Computed values

HfNb2O8Ti (Cmm2), +1.5% biaxial strain parallel to (010) | MACE-MPA-0 (machine-learned potential) | energy relative to the unstrained cell 6.897 meV/atom | mean in-plane stress, positive in tension 5.944 GPa
Na4PtRuSb4 (C2/m), +0.75% uniaxial strain parallel to [010] | r²SCAN (remark: doubtful) | lattice constant a 14.08 Å